Within DFT-HSE06, Ag2HgGeS4 (I-4) is found to have a formation enthalpy of -0.3 eV atom⁻¹.
Ca4AlGa3O10 (Fmm2) was studied in DFT-r2SCAN, where its formation enthalpy equals -2.8 eV atom⁻¹.
Sc2RhAu (P4/mmm) was studied in DFT (LDA), where its formation enthalpy equals -0.9 eV atom⁻¹.
Within DFT (LDA), NbAuAl (P6_3/mmc) (remark: doubtful: it includes the strain energy of another functional's geometry) is found to have a formation enthalpy of -0.3 eV atom⁻¹.
LaSnC (P4/nmm) was studied in GAM, where its formation enthalpy equals 0.6 eV atom⁻¹.
Within MACE-MPA-0 (machine-learned potential), W5MoN6 (P-6m2) is found to have a formation enthalpy of -0.3 eV atom⁻¹.
Within SG4, AgGaSnSe4 (I-4) (remark: doubtful: it includes the strain energy of another functional's geometry) is found to have a formation enthalpy of -0.4 eV atom⁻¹.
InGaAl2SbAs3 (Cm) was studied in DFT-r2SCAN, where its formation enthalpy equals -0.4 eV atom⁻¹.